First-principles data

substitutional Ti at the Al site of the Σ5 (310)[001] symmetric tilt grain boundary in CsCl-type RuAl, most open Al substitutional site, solute coverage 1/0.84 nm⁻² by r²SCAN (remark: not checked against measurements) → solute segregation energy, referenced to a substitutional site in bulk RuAl (negative values favour segregation) 0.14 eV
reaction RhH(PF3)4(g) → 1/3 Rh2P(s) + 1/3 Rh(s) + 11/3 PF3(g) + HF(g) by r²SCAN+rVV10//rev-vdW-DF2 (remark: this method missed its lab check, putting depositions too far uphill) → ΔE_el for the reaction 2.37 eV, free energy change of the reaction at 200 °C, 1 bar of each gas -0.49 eV, free energy change of the reaction at 300 °C, 1 bar of each gas -1.04 eV, free energy change of the reaction at 400 °C, 1 bar of each gas -1.58 eV
Gd-substituted rutile TiO2 (12-f.u. supercell, 2 Gd_Ti, 1 oxygen vacancy), lowest-energy configuration found, relaxed to zero stress, space group P1, parent rutile axes with a ≤ b by GGA-PBEsol (remark: the same calculation in r2SCAN+rVV10 missed its lab check; the rutile cell is partly reconstructed; the rutile cell can't hold a distortion that may lower it; the cell is polar, so this may be a frozen ferroelectric's response; undoped rutile TiO2 comes out much too soft) → wavenumber of the soft transverse optical phonon polarised along a 269 cm-1, frequency of the soft mode polarized along b 40 cm-1, polar soft-mode frequency ω_SM along c 68 cm-1, soft-mode dielectric strength normalised to the sum over all polar phonons (E ∥ a) 0.08, fractional soft-mode contribution to ε_ion along b 0.23, soft-mode fraction of the ionic dielectric tensor component ε_ion,cc 0.14
isolated slab with 8 metal-atom layers built from bulk P21/c Hf0.5Zr0.5O2 in the (011) orientation, hafnium and zirconium occupying alternate planes, 2 H2O added to each face of the 38 Å² cell by LDA on r²SCAN+rVV10 geometries (remark: not checked against measurements) → total energy referenced to the bulk monoclinic (P21/c) crystal and isolated H2O molecules at T = 0 K 22.5 meV per cation
Σ41 (443)[1-10] symmetric tilt grain boundary in bcc Mo by r²SCAN + Landauer transport (remark: this method missed its lab check; may not be converged) → RA product 0.903 fΩ m², mean reflection coefficient for electrons 52.1 %, Landauer–Büttiker conductance per unit area 0.5776 ×10¹⁵ S/m²
zincblende Ge0.5Si0.5 [F-43m, no. 216], Bi(Si) center, modeled as ordered, charge state q = +1 by PBEsol (partly with r²SCAN force constants) + T-matrix (remark: not checked against measurements; from a small supercell, whose images affect the defect strongly; the real, disordered material conducts heat much less well) → frequency of resonant phonon scattering 1.6 THz
isolated neutral Ge–La diatomic system, zero of energy at infinitely separated atoms, lowest electronic state obtained by scalar-relativistic r²SCAN (remark: not checked against measurements; r2SCAN's free La atom has a configuration that isn't the lowest in CCSD(T)) → interatomic potential at 1.6 Å 16.37 eV, interatomic potential at 1.8 Å 5.495 eV, interatomic potential at 2 Å 0.277 eV, interatomic potential at 2.2 Å -1.980 eV, interatomic potential at 2.4 Å -2.729 eV
amorphous SiO2 surface with an OH density of 4.1 nm⁻², TiCl4 adsorbed on a full inhibitor layer of bis(dimethylamino)dimethylsilane (bound by SiMe2(NMe2)2 + H* → SiC4H12N* + C2H7N; 2.1 per nm²), 1.45 nm² supercell by transition-state theory on optB88-vdW//r²SCAN+rVV10 (remark: not checked against measurements; one patch of a glass that a learned potential made; the slab has a lower form; with estimated vibrations) → molecular desorption activation energy from the local Arrhenius slope at 250 °C 0.61 eV, log10 of the rate coefficient for molecular desorption in s⁻¹ at 150 °C 10.1, log10 of the rate coefficient for molecular desorption in s⁻¹ at 250 °C 11.5, log10 of the rate coefficient for molecular desorption in s⁻¹ at 350 °C 12.5
bare Si(100), with buckled dimers (p(2×2)), N atom (in C9H17HfN2; bonded to 2 C and Hf) of the adsorbed product of the step HfCp(NMe2)3 → Hf(C5H5)(NMe2)2* + NMe2*, coverage 0.85 per nm² by r²SCAN ΔSCF on r²SCAN+rVV10 geometries (remark: not checked against measurements; the product may have lower forms) → ΔBE(N 1s) vs. N bonded to 2 C and 1 Hf in HfCp(NMe2)3(g) 0.51 eV, initial-state term of the nitrogen 1s core-level shift (CLS), taking nitrogen bonded to 2 C and Hf in an isolated (C₅H₅)Hf[N(CH₃)₂]₃ molecule as zero 2.06 eV, electronic relaxation component of the N 1s core-electron binding energy (CEBE) shift from N coordinated by 2 C and one Hf in gas-phase (C5H5)Hf[N(CH3)2]3 -1.55 eV
hydroxylated monoclinic HfO2(-111) surface (2.3 terminal OH/nm², 2.3 bridging OH/nm²), Hf atom (in C12H27HfO3; bonded to 3 O, and to 2 O of the surface) of the adsorbed product of the step O-H* + Hf(OtBu)4 → O-Hf(OtBu)3* + tBuOH, adsorbed at a surface density of 0.76 × 10¹⁴ per cm² by r²SCAN+rVV10 (remark: the product may have lower forms) → length of the shortest hafnium–oxygen bond 1.96 Å, longest Hf-O bond distance 2.08 Å, shortest Hf–O bond length to the surface 1.92 Å, longest Hf–O(surf) bond length 2.16 Å, perpendicular height above the outermost heavy atom of the adsorbate-free substrate 0.9 Å
isolated neutral Sc–Xe diatomic system, lowest-energy state found, zero impact parameter, as a function of c.m. collision energy by scalar-relativistic ωB97M-V (remark: not checked against measurements) → classical turning point at 1000 eV 0.613 Å, classical turning point at 3000 eV 0.4248 Å
the reaction CH3CO* + O* → CH2CO* + OH* on Ni(111) by rev-vdW-DF2 (remark: this method missed its lab check; the barrier may be too low, as DFT didn't follow the whole path) → E_a relative to separately adsorbed reactants 1.14 eV
gaseous SeO2F, name: fluorodioxoselenium by B2GP-PLYP-D3(BJ)//ωB97X-D3(BJ) (remark: not checked against measurements) → vertical ionization potential 12.35 eV, adiabatic ionisation potential (AIP) for forming the rearranged cation 10.85 eV, VEA 3.98 eV, VDE of the anion 4.68 eV
process Ti(NH2)Br2(a) → Ti(HBr)(NH)Br(a) at the N/Ti-terminated TiN(100) surface by r²SCAN+rVV10//rev-vdW-DF2 (remark: the same calculation in rev-vdW-DF2 missed its lab check; probably too high; only an estimate, as no saddle converged) → forward barrier E_a,fwd, referenced to the adsorbed reactant 2.97 eV
β-Si3N4(0001), surface coverage 6.0 NH2 nm⁻² and 6.0 NH nm⁻², reaction N-Hf(NH2)(NEtMe)2* + NH3 → N-Hf(NH2)2(NEtMe)* + HNEtMe (co-reactant's ligand exchange; following N-H* + Hf(NEtMe)4 → N-Hf(NEtMe)3* + HNEtMe and then N-Hf(NEtMe)3* + NH3 → N-Hf(NH2)(NEtMe)2* + HNEtMe; the grafted Hf is bonded to one NH and one NH2 of the surface), 1.50 nm² surface cell by r²SCAN+rVV10 → Hf-N bond length of the newly formed bond in the product 2.05 Å
a-InGaZnO4 at a low density of 4.75 g/cm³, In atom (neighbours O at 2.06, 2.08 and 2.14 Å; H at 1.71 Å; nearest metal Zn at 3.16 Å; 1.71 Å from the defect) at interstitial H (charge -1; as H on metal; nearest metals In at 1.7 Å, Zn at 2.8 Å, Ga at 3.6 Å and Ga at 3.8 Å) by r²SCAN (remark: such values missed their lab check, which had only other elements; a learned potential made the glass; usually not the lowest form at this charge) → C_Q(¹¹⁵In) -436 MHz, electric field gradient asymmetry parameter 0.39
an O vacancy with added 2 F near the interface of amorphous HfO2 on amorphous InGaZn4O7, 0.6 Å into the amorphous InGaZn4O7 from interface 1 by HSE (remark: one site in one model; a nearby site is lower; a lower state of another sort isn't counted; includes a wider rearrangement of the stack; a lower structure may be missing; not checked against measurements) → binding energy (positive if bound) relative to 2 separate atoms of interstitial F 6.1 Å into the amorphous InGaZn4O7, Fermi level at the VBM of amorphous InGaZn4O7 2.26 eV, binding energy, positive = bound, referenced to 2 separate F interstitial atoms 6.1 Å into the amorphous InGaZn4O7, at E_F = E_mid(a-InGaZn4O7) 2.26 eV, E_bind (>0 if bound) with respect to 2 separate F_i at 6.1 Å inside a-InGaZn4O7, E_F at the a-InGaZn4O7 conduction-band minimum 2.26 eV
the reaction SiCl3N(C(CH3)(NCH3))(CH3)* → SiCl2N(C(CH3)(NCH3))(CH3)* + Cl* on Co/Si-terminated CoSi(100) by rev-vdW-DF2 (remark: this method missed its lab check; DFT didn't follow the whole path) → transition-state energy referenced to the vapor-phase reactant -1.07 eV
amorphous Al2O3 surface with an OH density of 7.2 nm⁻², Mo(CO)6 adsorbed on a full inhibitor layer of HCOOH (bound by HCOOH + OH* → CHO2* + H2O; 4.5 per nm²), less one molecule per cell,, 1.11 nm² supercell, gas pressure 10 Pa by transition-state theory on r²SCAN+rVV10 (remark: not checked against measurements; one patch of a glass that a learned potential made; the slab has a lower form; with estimated vibrations) → base-10 logarithm of the equilibrium fractional coverage of the intact adsorbate at 250 °C, without reactions -6.8
(11-20)-cut slab of B4 (wurtzite, P63mc) GaN with 10 cationic layers and vacuum on both sides, each surface carrying 1 added NH3 per 29 Å² by r²SCAN on r²SCAN+rVV10 geometries (remark: not checked against measurements; sensitive to the arrangement of H) → absolute difference in E_vac between the top and bottom surfaces 0.00 eV
polar orthorhombic (Pca21) HfO2 with Al on 6.25% of the cation sites and compensating vacancies on 1.56% of the O sites, ε = +1% (biaxial), (001) film, Hf30Al2O63 SQS supercell, uniform P reversal, oxygen moving across the cation planes via a Pbcm structure by GGA-PBEsol (remark: not checked against measurements) → switching barrier E_b 166.1 meV per formula unit, energy of the polarization-reversed state with respect to the starting state, for a fixed dopant arrangement 12.0 meV per formula unit, spontaneous polarisation along c, taken as half the switched charge 73.0 μC/cm²
dissociation of an isolated SO(OH) molecule into S(OH) and O⁻ upon capture of a free electron by PBE0-D3(BJ)//ωB97X-D3(BJ) (remark: not checked against measurements) → 0 K thermochemical limit for the reaction 3.59 eV
bare W(110), reaction HfCp(NMe2)3 → C11H22HfN3* + H* (by C-H scission; HfCp(NMe2)3 = (cyclopentadienyl)tris(dimethylamido)hafnium) at a full inhibitor layer of 1,3-dimethylimidazol-2-ylidene (bound by IMe → C5H7N2* + ½ H2; 3.4 per nm²), less one molecule per cell,, 1.48 nm² cell, gas at 10 Pa by transition-state theory on optB88-vdW//r²SCAN+rVV10 (remark: not checked against measurements; its electronic state is in doubt; with estimated vibrations) → Arrhenius activation energy of the surface reaction starting from the adsorbed state at 250 °C 0.43 eV, decadic logarithm of the rate coefficient in s⁻¹ for reaction out of the adsorbed state at 250 °C 4.1
NH2 on clean InP(110), intact molecule, surface coverage 0.68 nm^-2 by RPBE-D3//r²SCAN+rVV10 (remark: the same calculation in r2SCAN+rVV10 missed its lab check) → adsorption energy E_ads (negative = exothermic) -1.66 eV
the gas-phase dissociative ionization e⁻ + SnH3(OMe) → SnH2(OMe)⁺ + H + 2 e⁻ by ωB97M-V//ωB97X-D3(BJ) (remark: not checked against measurements) → 0 K thermochemical limit for the reaction 10.43 eV
TaN [P-6m2], randomly placed Cl atoms on N sites, 11.8 per 100 lattice sites, or 24% of the N sites by GGA-PBEsol (remark: the lattice partly rebuilt itself on relaxing; a cell changed shape, which a film might not allow; not fully relaxed) → minimum Cl–Cl nearest-neighbor distance 2.61 Å, d_min(Cl–N) 2.73 Å, d_min(Cl–Ta) 2.29 Å, minimum N–N nearest-neighbor distance 2.73 Å, d_min(N–Ta) 2.03 Å, minimum Ta–Ta nearest-neighbor distance 2.50 Å
the reaction CH3CCH* → CH3CC* + H* on Rh(111) by r²SCAN+rVV10//rev-vdW-DF2 (remark: the same calculation in rev-vdW-DF2 missed its lab check; the slab's lower magnetic state isn't used) → forward barrier E_a,fwd, referenced to the adsorbed reactant 0.95 eV, transition-state energy referenced to the vapor-phase reactant -2.18 eV
monoclinic ZrO2, space group P21/c, doped with barium (3.12% of cation sites) and containing 1.56% compensating oxygen vacancies, epitaxially strained to the (001) plane of the polar phase at -3% biaxial strain, in its own lowest-energy orientation, single Zr31BaO63 SQS by DFT-LDA (remark: not checked against measurements) → mean static k value at fixed strain 18.7, static ε_zz at fixed strain, z along the film normal, the long axis along z and the twofold axis normal to z 16.4, direction-averaged optical permittivity 5.35, minimum principal value of the static relative permittivity tensor at fixed strain 16.1, intermediate principal component of the static permittivity tensor (clamped) 19.5, highest principal static relative permittivity at constant strain 20.5
amorphous phase of In-Ga-Zn-O with 1:4:1 cation stoichiometry, O atom (bonded to 1 In and 3 Ga; to 1 In and 2 Ga without the defect; 2.48 Å from the defect) at an O vacancy holding one H (charge -1; as H on metal; the missing O was bonded to 3 Ga; nearest metals Ga at 1.5 Å, Ga at 1.6 Å, Ga at 2.1 Å, Ga at 2.7 Å and Ga at 3.4 Å) by r²SCAN (remark: not checked against measurements; a learned potential made the glass; metals trap two of the electrons, and in HSE06 such forms are almost never as stable as charge +1; without the cell's charged background, about 0.2 eV higher per unit of positive charge; with the core hole its sign may differ) → O 1s binding energy shift in the initial-state approximation, relative to the O mean in the pristine film -0.51 eV, ΔE_B(O 1s, initial state) with respect to the same site in the defect-free cell -0.43 eV
gaseous Nb(SH)4, name: tetrakis(sulfanyl)niobium by ωB97M-V without VV10//ωB97X-D3(BJ) (remark: not checked against measurements) → average static electronic dipole polarizability 20.2 Å³
Ge(100)-(2×1):H with one H per dimer atom, reaction Ge-H* + GeH4 → Ge-GeH3* + H2, 1.28 nm² supercell by ωB97M-V//r²SCAN+rVV10 with a CCSD(T) cluster correction (remark: r2SCAN+rVV10 missed its lab check on barriers; other bonds change too) → transition-state level, with the zero of energy at the separated reactants 2.09 eV
amorphous In-Ga-Zn oxide (In:Ga:Zn = 5:1:3), O atom (bonded to 2 In and 1 Ga; 1.57 Å from the defect) at interstitial H (charge -1; as a hydroxyl; nearest metals Zn at 2.5 Å, Zn at 2.6 Å, Zn at 2.6 Å, In at 2.9 Å and In at 2.9 Å) by HSE06 on r²SCAN geometries (remark: such values missed their lab check; a learned potential made the glass; metals trap two of the electrons, and in HSE06 such forms are almost never as stable as charge +1; includes a lasting rearrangement of the glass; the sign means little, as η is near 1) → ¹⁷O quadrupolar coupling constant C_Q 3.63 MHz